Within r²SCAN, La28IrPd11 in Cm is found to have a ΔHf of -0.55 eV/atom.
Within HSE, Ba2Cu2HfS5 (barium copper hafnium sulfide) in C2/m is found to have a ΔHf of -1.62 eV/atom.